{"compound": "a-GaZnO (Ga:Zn = 5:1)", "system": "Ga atom (neighbours O at 1.87, 1.87 and 1.95 Å; H at 1.56 Å; nearest metal Ga at 3.03 Å; 1.56 Å from the defect) at an O vacancy holding one H (charge +1; as H on metal; the missing O was bonded to 2 Ga and 1 Zn; nearest metals Ga at 1.8 Å, Ga at 2.2 Å, Zn at 2.4 Å, Ga at 2.9 Å and Ga at 3.1 Å)", "method": "HSE06 on r2SCAN geometries", "remark": "such values missed their lab check; a learned potential made the glass", "⁷¹Ga QCC (C_Q) [MHz]": -23.3, "η_Q": 0.63}